Nb₈CN₄ (space group P4/mmm), Si_C defect, 1 out of 4 / r²SCAN+SOC / electronic density of states near the Fermi level (within about 0.4 eV): 0.612 states/eV per atom
In2GeSTe2 (space group P3m1), (11-20) surface, 6.2 Å film / hybrid DFT (HSE06) / calculated minimum direct energy gap: 0.392 eV